## albite NaAlSi3O8
r²SCAN results
E_form: -3.01 eV atom⁻¹
observed: formation enthalpy = -3935.1 kJ/mol (low albite, 298 K, from the elements, adjusted for consistency with phase equilibria)

## normal spinel Mg2TiO4 (space group Fd-3m, cubic)
r²SCAN results
E_form: -3.16 eV atom⁻¹
observed: formation enthalpy = -2164 kJ/mol (298 K)